DFT results

We ran r²SCAN ΔSCF on r²SCAN+rVV10 geometries on a Ga atom (in C2H6GaO; bonded to O and C, and to 2 O of the surface) of the adsorbed product of the step O-GaEt2* + H2O → O-GaEt(OH)* + C2H6 (earlier: GaEt3 binds at O-H and loses Et as C2H6) on hydroxylated β-Ga2O3(010), with 5.8 terminal OH and 5.8 bridging OH per nm² (coverage 0.73 per nm²) (remark: not checked against measurements; the product may have lower forms) and found that its core-level Ga 2p3/2 binding-energy shift (relative to Ga bonded to 3 C in gaseous GaEt3) is 0.09 eV, its initial-state part of the Ga 2p3/2 shift (relative to Ga bonded to 3 C in gaseous GaEt3) is 0.62 eV and its final-state (screening) part of the Ga 2p3/2 shift (relative to Ga bonded to 3 C in gaseous GaEt3) is -0.53 eV.
We ran HSE06 on r²SCAN geometries on an In atom (with a share of the trapped electrons; neighbours O at 2.12, 2.18, 2.26 and 2.45 Å; nearest metal Ga at 3.10 Å; 1.76 Å from the defect) at an O vacancy (charge 0; the missing O was bonded to 2 In and 1 Ga; nearest metals In at 1.5 Å, In at 1.8 Å, Ga at 2.2 Å, In at 3.6 Å and Ga at 3.7 Å) in In-Ga-Zn oxide (amorphous, 3:2:1 metal atomic ratio) (remark: such values missed their lab check, which had only other elements; a learned potential made the glass; the structure isn't a minimum in HSE06) and found that its quadrupole coupling C_Q of ¹¹⁵In is 240 MHz and its field-gradient asymmetry η is 0.38.